{"compound": "tetragonal Ti5Co", "space_group": "P4/mmm", "method": "HSE06", "density of states N(E) averaged over approximately EF ± 0.2 eV [states/eV per atom]": 0.775, "largest atomic spin magnetic moment [μ_B]": 1.627}
{"compound": "trigonal RbLiZnF6", "space_group": "P312", "system": "+1.5% strain applied along the [0001] axis", "method": "BEEF-vdW", "remark": "doubtful: the average over energy may be far from the value at the Fermi level itself, and can even change the other way", "density of states N(E) averaged over approximately EF ± 0.2 eV [states/eV per atom]": 1.683}
{"compound": "cubic ZrNbW4", "space_group": "F-43m", "method": "LDA", "density of states N(E) averaged over approximately EF ± 0.2 eV [states/eV per atom]": 0.512}
{"compound": "TiMo2Ir", "space_group": "F-43m", "method": "LDA", "density of states N(E) averaged over approximately EF ± 0.2 eV [states/eV per atom]": 0.816, "mean Fermi velocity ⟨vF⟩ [10⁵ m/s]": 3.348}
{"compound": "orthorhombic Ag4Al3", "space_group": "Immm", "system": "-1% biaxial strain parallel to (001)", "method": "r2SCAN", "density of states N(E) averaged over approximately EF ± 0.2 eV [states/eV per atom]": 0.231, "E_strained − E_unstrained [meV atom⁻¹]": 1.671, "average of the two in-plane principal stresses (tension taken as positive) [GPa]": -1.621}
{"compound": "cubic HfIrCuIn", "space_group": "F-43m", "method": "PBEsol", "density of states N(E) averaged over approximately EF ± 0.2 eV [states/eV per atom]": 0.590, "mean Fermi velocity ⟨vF⟩ [10⁵ m/s]": 4.450, "polycrystalline shear modulus in the Voigt-Reuss-Hill approximation [GPa]": 42.58, "Hill Young's modulus EH [GPa]": 118.2, "C11 [GPa]": 197.5, "C12 [GPa]": 165.4}
{"compound": "Pd5Ag3", "space_group": "Cmmm", "system": "-0.8% uniaxial strain along [010]", "method": "SCAN", "density of states N(E) averaged over approximately EF ± 0.2 eV [states/eV per atom]": 0.777}
{"compound": "ZrNiAl-type LaPdSn", "method": "r2SCAN", "density of states N(E) averaged over approximately EF ± 0.2 eV [states/eV per atom]": 0.275}